PBEsol run on GeHfO8SiSn (Imm2, #44) finished: mean Hf–neighbor distance (6 nearest neighbors) = 2.052 Å